Calculated properties

amorphous InGaZnO4 quenched at 3 K/ps, O atom (bonded to 1 Ga and 3 Zn; 3.16 Å from the defect) at an O vacancy holding one H (charge +1; as H on metal; the missing O was bonded to 2 Ga and 1 Zn; nearest metals Ga at 1.7 Å, Zn at 1.8 Å, Ga at 2.1 Å, Zn at 3.6 Å and In at 3.6 Å)
functional: DFT-r2SCAN
remark: not checked against measurements; a learned potential made the glass; includes a lasting rearrangement of the glass; without the cell's charged background, about 0.2 eV higher per unit of positive charge; with the core hole its sign may differ
initial-state O 1s core-level shift (CLS) from the mean O binding energy in the defect-free film: 0.33 eV
change in the atom's initial-state O 1s binding energy on introducing the defect: 0.00 eV